Calculated properties

When ScAlO3 perovskite in Pnma is calculated with rVV10, the formation energy is -3.5 eV per atom.
When LiNO3 in R-3c is calculated with GGA-PBE, the volume is 10 Å³ per atom.